We ran r2SCAN, under hydrostatic pressure on wolframite-type ScTaO4 (P2/c) and found that its bulk modulus under hydrostatic pressure is 189 GPa.